{"compound": "AgC6F5", "space_group": "Cmcm, no. 63", "system": "[001], [100] shear strain component = +2.25%", "method": "DFT (LDA)", "directionally averaged hole effective mass (harmonic mean) [m0]": 1.052}
{"compound": "InSc4YN6", "space_group": "P2/m, no. 10", "method": "DFT (PBEsol)", "directionally averaged hole effective mass (harmonic mean) [m0]": 0.404}